unsupported (10-10) nanosheet of 6 cation layers taken from the wurtzite polymorph of ZnO (P6_3mc), unterminated 2×1 slab cell, 34 Å², 1 Mg replacing Zn, dopants in the middle of the slab by r2SCAN+rVV10 (remark: not checked against measurements) → solution energy (taking up rock-salt MgO and giving off wurtzite ZnO) 0.247 eV per Mg, magnitude of the change in the vacuum-level step ΔE_vac due to doping 0.00 eV